DFT results

An ordered alloy with Sc substituting for 1 of 4 Ga atoms in gallium(III) nitride (P6_3mc) (wurtzite phase, neutral P3m1 Ga3ScN4 cell with complete (0001) layers of Sc, sheared on the (10-10) plane in the [-12-10] direction, remaining stresses relaxed to zero) was studied in DFT (r2SCAN) (remark: a metastable form, as the cell has a lower one with no load), where its shortest interatomic distance d(Ga–N) at the highest stress for pairs that were neighbours before straining equals 1.93 Å, its largest separation of initially neighbouring gallium and nitrogen atoms at the highest stress reached equals 2.05 Å, its shortest interatomic distance d(Sc–N) at the highest stress for pairs that were neighbours before straining equals 2.03 Å and its largest separation of initially neighbouring scandium and nitrogen atoms at the highest stress reached equals 2.12 Å.